## bulk ZnF2 (space group P42/mnm), etch reaction ZnF2(s) + CF3COOH(g) → ZnF(CF3COO)(g) + HF(g)
HSE06-D3(BJ)//r2SCAN+rVV10 results
remark: only r2SCAN+rVV10 has a lab check's verdict
ΔE<sub>rxn</sub> per atom removed (overall reaction): 2.44 eV

## monoclinic HfO<sub>2</sub> (space group P2<sub>1</sub>/c), copper–aluminum complex (Cu<sub>i</sub>–Al<sub>Hf</sub>), charge -1, spin 1/2, about C1 symmetry, nucleus: Cu with 2 O at 1.92 to 1.95 Å, 1 Al at 2.53 Å and 3 Hf at 2.60 to 2.84 Å, part of the defect and with the most spin
DD-PBE0 on HSE06 geometries results
remark: transition-metal guests' couplings missed their lab check; this charge is never the stable one
⁶³Cu isotropic hyperfine constant: 1794 MHz
dipolar ⁶³Cu hyperfine coupling A<sub>dip</sub> (A∥ = A<sub>iso</sub> + 2A_dip): 51.1 MHz

## α-cristobalite SiO2(101) with 4.9 single silanols per nm², reaction O-SiH2Me* + H2O → O-SiHMe(OH)* + H2 (co-reactant's ligand exchange; following O-H* + SiH3Me → O-SiH2Me* + H2; the grafted Si is bonded to one O of the surface), 1.63 nm² cell
HSE06-D3(BJ)//r2SCAN+rVV10 with a ωB97M-V cluster correction results
remark: r2SCAN+rVV10 missed its lab check on barriers
energy barrier relative to the adsorbed reactants: 1.52 eV
TS energy relative to isolated reactants: 0.86 eV
activation barrier for the reverse reaction, starting from the adsorbed products: 2.31 eV

## Ru (space group P6<sub>3</sub>/mmc), pair of substitutional silicon atoms on the Ru sublattice, 96-site supercell
r²SCAN results
remark: this method missed its lab check on indium's pairs in Cu and Ag; the interaction reaches far, so further shells and periodic images may matter
binding energy of the lowest-energy configuration found (positive = attractive): 0.089 eV

## Au/Cu(110) (single adatom, 3% biaxial tensile strain)
transition-state theory on RPBE with r2SCAN+rVV10's prefactor results
remark: not checked against measurements
per-path rate constant for hopping in the lowest-barrier direction at 25 °C: 8.9e+06 s⁻¹
per-path rate constant for hopping in the lowest-barrier direction at 100 °C: 9.9e+07 s⁻¹
per-path rate constant for hopping in the lowest-barrier direction at 250 °C: 1.5e+09 s⁻¹
per-path rate constant for hopping in the lowest-barrier direction at 400 °C: 7e+09 s⁻¹

## amorphous Ga-Zn oxide (Ga:Zn = 1:1), Ga atom (bonded to 4 O at 1.80 to 1.87 Å) (the lower in coupling of 2 such), defect-free, quenched sample 7
r²SCAN results
remark: such values missed their lab check; a learned potential made the glass
C_Q (e²qQ/h) of ⁷¹Ga: -23.6 MHz
η (EFG): 0.41

## β-phase Si<sub>3</sub>N<sub>4</sub> (0001) surface with areal densities of 6.0 OH/nm² and 6.0 NH/nm², loss peak (mostly the N-H stretch of hydrogen-bonded NH bonded to two Si) in the infrared difference spectrum (after less before, reacting groups only, field normal to the surface, 20 cm-1 line width) of the step O-H* + HfCl4 → O-HfCl3* + HCl, 1.5 nm² cell
r2SCAN+rVV10 results
remark: not checked against measurements; the product may have lower forms
IR intensity loss per cell (equivalent single line of the same peak height): 20 km/mol

## the reaction SiH4* → SiH3* + H* on Ni/Si-terminated NiSi(111) precovered with 1.3 iPr-amd per nm², 1.54 nm² cell, iPr-amd: N,N'-diisopropylacetamidinate
harmonic transition-state theory on RPBE//rev-vdW-DF2 results
remark: any barrier to entering the layer is left out; no saddle was found on the path
log₁₀ of the reaction probability per gas-surface collision at 300 °C, without blocking by the layer: -12.2

## bare (10-10) face of GaN, F atom (bonded to W; F-W 1.95 Å; one of 2 alike) of intact adsorbed WF6, coverage 1.01 per nm²
r2SCAN ΔSCF on r2SCAN+rVV10 geometries results
remark: not checked against measurements; partly dissociated, with a bond stretched by over 18%
F 1s binding-energy shift excluding final-state relaxation, relative to F bound to W in gaseous WF<sub>6</sub>: -1.86 eV

## dissociation of adsorbed ScCl<sub>3</sub> into adsorbed ScCl<sub>2</sub> and Cl on CH<sub>3</sub>-precovered Al/Sc-terminated Al<sub>3</sub>Sc(111) (8.6 CH<sub>3</sub>/nm²), 1.16 nm² cell
harmonic transition-state theory on r2SCAN+rVV10//rev-vdW-DF2 results
remark: the same calculation in rev-vdW-DF2 missed its lab check on clean surfaces' barriers; the layer rearranges into a higher form than its reference, and a lower one may exist; only an estimate, as no saddle converged; may be too fast, as any rise to the separated fragments isn't counted
lg(k<sub>fwd</sub>/s⁻¹) at 200 °C: -5.4
lg(k<sub>fwd</sub>/s⁻¹) at 300 °C: -2.4
lg(k<sub>fwd</sub>/s⁻¹) at 400 °C: -0.3

## alpha-quartz GeO2 (space group P3121), N on O's site next to P on Ge's site, charge 0, atom: Ge with 1 N at 1.76 Å and 3 O at 1.77 to 1.78 Å, 1.8 Å from the defect
HSE06 ΔSCF on r2SCAN geometries results
remark: such values missed their lab check
Ge 2p binding energy shift with respect to the pristine bulk: -0.65 eV

## amorphous oxide with a metal composition of In:Ga:Zn = 3:2:1, Zn atom (neighbours O at 1.94, 1.99, 2.08 and 2.17 Å; H at 1.85 Å; nearest metal In at 3.08 Å; 1.85 Å from the defect) at interstitial H (charge -1; as H on metal; nearest metals Zn at 1.8 Å, In at 1.9 Å, Ga at 2.6 Å, Ga at 3.0 Å and In at 3.0 Å)
HSE06 ΔSCF on r2SCAN geometries results
remark: not checked against measurements; a learned potential made the glass; usually not the lowest form at this charge; without the cell's charged background, about 0.2 eV higher per unit of positive charge
ΔE<sub>B</sub>(Zn 2p) with respect to the pristine-film Zn average: -0.17 eV

## amorphous Ga<sub>2</sub>O<sub>3</sub>, Ga atom (bonded to 5 O; 3.65 Å from the defect) at an O vacancy (charge +2; the missing O was bonded to 3 Ga; nearest metals Ga at 1.4 Å, Ga at 2.0 Å, Ga at 2.3 Å, Ga at 2.7 Å and Ga at 3.3 Å)
r²SCAN results
remark: such values missed their lab check; a learned potential made the glass
C_Q (e²qQ/h) of ⁷¹Ga: -15.4 MHz
η (EFG): 0.84

## the aqueous cleavage of the Si-O bond of Si(NH2)(OH)2-OSiH3 (a cluster model of silicon oxynitride) by two HF, 3 further explicit waters, etchant at 1 mol/L, its parts already together, associative path
ωB97M-V/SMD//B3LYP-D4 results
remark: this method missed its lab check
G<sub>rel</sub> of the reactant complex (RC) at 25 °C, with the infinitely separated reactants set to zero: -7.3 kJ/mol
Gibbs activation energy ΔG‡ of TS1 measured from the separate reactants (2 H transfers with formation of the Si-F bond, 25 °C): 10.3 kJ/mol
G(first intermediate, adduct) − G(separated reactants) at 25 °C: -41.6 kJ/mol
G(TS2) − G(separated reactants) at 25 °C (TS2: Si–F formation + 3 H transfers): -0.6 kJ/mol
free energy of intermediate 2 (an adduct) with respect to the isolated reactants at 25 °C: -46.3 kJ/mol
relative free energy of TS3 (3 H transfers, 25 °C, isolated reactants = 0): -20.8 kJ/mol

## ZnGaInO<sub>4</sub> (space group P2/m), vacancy–silicon complex (V<sub>In</sub>–Si<sub>Ga</sub>), with its cations ordered, on the In site with 6 O neighbours at a mean 2.19 Å, net spin 1 μB at charge +1 and 2 μB at charge 0, in a metastable form at charge +1 and 0
DD-r2SCAN results
remark: the same atoms are lower as another defect; may be a broken-symmetry spin state; one charge is never the lowest (negative U); such values missed their lab check
vertical emission energy for radiative electron capture at charge state +1: 2.55 eV
vertical photoionisation energy for hole release from charge state +1: 1.54 eV

## Hf on Si's site near the interface of Hf0.5Zr0.5O2/SiO2 on Si(001), 2.5 Å into the amorphous SiO2 from interface 2, the first interface of SiO2 with Hf0.5Zr0.5O2, at a site bonded to 4 O, Fermi level at the VBM of Si, against hcp Hf and Si
HSE results
remark: one site in one model; not converged with the cell's size; a hybrid's energy for a metal is a doubtful reference; not checked against measurements
formation energy of the defect with charge q = 0: -0.82 eV

## H/Ge(001)-(2×1), H-covered everywhere but the reaction site, reaction GeH3CH3(g) → GeH2CH3* + H* (dissociative adsorption) at the two atoms of one dimer (bare Ge and bare Ge), 2.56 nm² cell
RPBE//r2SCAN+rVV10 results
remark: not checked against measurements
pre-reaction adsorption energy, negative when bound: 0.16 eV
energy change on going from the separated reactants to the product: -1.06 eV

## monoclinic ZrO2 (space group P21/c), Sr on Zr's site next to Ta on Zr's site, charge 0, spin 1/2, about C1 symmetry, nucleus: Zr with 7 O at 1.98 to 2.47 Å, 2.1 Å from the atom with the most spin
PBEsol on HSE06 geometries results
remark: this charge is never the stable one
⁹¹Zr quadrupole coupling constant C<sub>Q</sub>: -51.4 MHz
integrated spin magnetization in the atom's Voronoi volume: -0.010 electrons

## 4H-SiC, platinum incorporated on the silicon sublattice, 4H polytype, charge 0, spin 1, on the hexagonal site of Si, about Cs symmetry, nucleus: C with 4 Si at 1.88 to 1.89 Å, 4.75 Å from the atom with the most spin, mean of 2 alike
r2SCAN on HSE06 geometries results
remark: the ground state is unsure
integrated spin magnetization in the atom's Voronoi volume: 0.020 electrons

## am-Al<sub>2</sub>O<sub>3</sub> with a surface F concentration of 7.2 at./nm², surface Al atom (bonded to F and 2 O, and to C of the adsorbate; 1.0 Å below the adsorbate-free surface's top heavy atom) beside intact adsorbed MgCp2, coverage 0.90 per nm²
HSE06 ΔSCF on r2SCAN+rVV10 geometries results
remark: its lab check passed, but had no case like this; one small patch, and a learned potential made the glass; the surface is metastable, as it has a lower form; partly dissociated, with a bond stretched by over 18%; a bond of the surface opens
Al 2p3/2 binding energy shift relative to the substrate peak: -0.21 eV

## adsorbate-free Mo(110), band of the rock of CH3 bonded to N (the 2nd highest in wavenumber of 4 such; one mode per cell) at the reacting site before the step NMe2* + H* → HNMe2 (earlier: HNMe2 dissociates at a bond to H), 1.1 nm² cell
r2SCAN+rVV10 results
remark: such values missed their lab check in r2SCAN+rVV10
harmonic vibrational frequency: 1122 cm-1
harmonic vibrational frequency upon H-to-D isotopic substitution: 915 cm-1

## (CH3)2NNH2* → CH3N(CH2)NH2* + H* on Rh(111) precovered with 9.9 F/nm², cell cross-section 1.01 nm^2
r2SCAN+rVV10//rev-vdW-DF2 results
remark: the same calculation in rev-vdW-DF2 missed its lab check on clean surfaces' barriers; the slab's lower magnetic state isn't used
forward barrier E<sub>a</sub>,fwd, referenced to the adsorbed reactant: 0.43 eV
change in apparent activation energy relative to the clean surface, both measured from the gas phase: -1.48 eV

## Zr in place of one Ta atom 0.8 Å below the Si-terminated TaSi2(10-12) surface
BEEF-vdW on rescaled rev-vdW-DF2 geometries results
remark: the same calculation in rev-vdW-DF2 missed its lab check on pure metals
substitution energy of Zr for Ta relative to bulk Zr and bulk Ta: -0.43 eV
energy change on moving the impurity to this site from an equivalent site 4.2 Å below the surface: -0.41 eV

## the reaction Ir(EtCp)(chd)* + O* → Ir(EtCp)* + cyclo[CH(O)CHCH2CH2CHCH]* on Ir(111) precovered with 7.4 O per nm², 1.61 nm² cell, chd: 1,3-cyclohexadiene
harmonic transition-state theory on rev-vdW-DF2 results
remark: this method missed its lab check on clean surfaces' barriers; includes a transfer of charge that depends on the cell, and is probably overstated; an adsorbed state may be short-lived; DFT didn't follow the whole path; may be too fast, as any rise to the separated fragments isn't counted
log10 of the forward rate constant in s⁻¹ at 200 °C, per site at unit coverages: -2.9
log10 of the forward rate constant in s⁻¹ at 300 °C, per site at unit coverages: -0.3
log10 of the forward rate constant in s⁻¹ at 400 °C, per site at unit coverages: 1.5

## pre-reaction complex of the gas-phase abstraction V(N(CH<sub>3</sub>)<sub>2</sub>)4 + H → V(CH<sub>3</sub>NCH<sub>2</sub>)(N(CH<sub>3</sub>)<sub>2</sub>)3 + H<sub>2</sub>, triplet
ωB97X-D3(BJ) results
d(C–H) for the bond broken by the reaction: 1.10 Å
carbon-hydrogen bond order from Mayer analysis for the bond that the reaction breaks: 0.94
hydrogen–hydrogen distance for the bond formed by the reaction: 2.91 Å
MBO(H–H) for the bond made in the reaction: 0.00

## ferroelectric orthorhombic (Pca2_1) Hf<sub>0.5</sub>Zr<sub>0.5</sub>O<sub>2</sub>(001) sandwiched between RuAl(110) electrodes under short-circuit conditions, 8 cation planes thick, ordered alloy, CsCl-type RuAl strained to fit the film, abrupt single-domain model, polarization counted from cubic fluorite, with 1/2 O removed and 1/2 F added for each outermost cation at its top interface, polarized toward the top interface
TASK on r2SCAN+rVV10 geometries results
remark: the same calculation in HSE06 missed its lab check
electron SBH at the interface on the tail side of the polarization vector: 2.05 eV
conduction-band offset from the electrode Fermi level (P toward the interface): 2.64 eV
hole Schottky barrier height with polarization pointing away from the interface: 3.30 eV
hole Schottky barrier height with polarization pointing toward the interface: 2.71 eV

## MoN (space group Pnma), vacancy-mediated iridium diffusion, on Mo's site, paired with a vacancy of Mo, axes b < c < a
r²SCAN results
remark: not checked against measurements; the perfect host can distort, which makes this less sure; activation energies built on it missed their lab check
migration energy along [010]: 2.75 eV
E<sub>m</sub> (3D), upper bound: 2.96 eV
highest saddle-point energy for solute jumps, relative to the most stable solute–vacancy pair: 2.01 eV

## aqueous cleavage of the Si-O bond of Si(OH)F2-OH by two HF, 3 further explicit waters, etchant at 1 mol/L, its parts already together, associative path
DLPNO-CCSD(T)/CBS//B3LYP-D4 plus ωB97M-V/SMD solvation results
remark: this method missed its lab check; in ωB97M-V/SMD it lies below a neighboring minimum, so is no barrier from that side
free energy of the hydrogen-transfer transition state TS2 with respect to the isolated reactants at 25 °C: 11.0 kJ/mol

## w-AlN, lithium–hafnium complex (Li<sub>Al</sub>–Hf<sub>Al</sub>), charge +1, spin 1, about Cs symmetry, nucleus: Li with 4 N at 1.93 to 2.14 Å, part of the defect, 2.14 Å from the atom with the most spin
HSE results
a<sub>iso</sub>(⁷Li): 6.61 MHz
anisotropic ⁷Li hyperfine constant b (A∥ = a + 2b): -1.99 MHz
⁷Li quadrupolar coupling constant C<sub>Q</sub>: 0.28 MHz
quadrupole asymmetry parameter: 0.68
integrated spin magnetization in the atom's Voronoi volume: 0.088 electrons
spin-up minus spin-down s occupation in the atom's PAW sphere: 0.001 electrons

## gaseous GeI, name: iodogermylidyne radical
binary-encounter-Bethe (BEB) theory on G0W0 levels//ωB97X-D3(BJ) results
remark: not checked against measurements
total electron impact ionisation cross-section at 8 eV: 0.167 Å²
total electron impact ionisation cross-section at 10 eV: 0.642 Å²
total electron impact ionisation cross-section at 12 eV: 2.06 Å²
total electron impact ionisation cross-section at 15 eV: 4.10 Å²
total electron impact ionisation cross-section at 20 eV: 6.64 Å²
total electron impact ionisation cross-section at 30 eV: 9.26 Å²

## amorphous In-Ga-Zn oxide (In:Ga:Zn = 1:3:2), Ga atom (bonded to 4 O; 3.87 Å from the defect) at interstitial H (charge +1; as a hydroxyl; nearest metals Zn at 2.3 Å, Ga at 2.3 Å, Zn at 2.8 Å, Ga at 2.9 Å and Ga at 3.0 Å)
HSE06 on r2SCAN geometries results
remark: such values missed their lab check; a learned potential made the glass; includes a lasting rearrangement of the glass
C_Q (e²qQ/h) of ⁷¹Ga: -19.5 MHz

## V_O with 2 added H near the a-ZrO<sub>2</sub>/a-SiO<sub>2</sub> interface, 0.3 Å into the amorphous ZrO2 from interface 1
HISS results
remark: one site in one model; a lower structure may be missing; not checked against measurements
binding energy against dissociation into 2 free H atoms (positive = bound), with charge +2 conserved: 4.95 eV